First-principles data

| compound | symmetry | theory | remark | formation energy from the elements [eV atom⁻¹] |
|---|---|---|---|---|
| monoclinic BaNbP$_{2}$O$_{8}$ | C2/m | HSE06 | - | -2.66 |
| orthorhombic TiCr$_{3}$ | Immm | PBEsol | - | 0.01 |
| rhombohedral KLi$_{2}$Sb | R-3m | r2SCAN+D3(BJ) | doubtful: it includes the strain energy of another functional's geometry | -0.70 |
| tetragonal PtNiCu$_{2}$ | P4/mmm | LDA | - | -0.06 |
| trigonal Cd$_{2}$SrAs$_{2}$ | P-3m1 | r2SCAN | - | -0.78 |
| cubic HfAuCu$_{4}$ | F-43m | MACE-MPA-0 (machine-learned potential) | - | -0.26 |
| trigonal InGa$_{2}$Al$_{3}$P$_{6}$ | P3m1 | HSE06 | - | -0.57 |
| hexagonal SrPt$_{2}$Cu$_{3}$ | P6/mmm | SevenNet-l3i5 (machine-learned potential) | - | -0.37 |
| hexagonal Ta$_{3}$In$_{3}$Al$_{2}$ | P-62m | r2SCAN | - | 0.08 |
| orthorhombic BaSr$_{2}$O$_{3}$ | Immm | LDA | - | -2.86 |
| KSrSb | F-43m | RPA@r2SCAN | - | -0.87 |
| orthorhombic CsTlGeCl$_{5}$Br | Imm2 | HSE06 | - | -1.22 |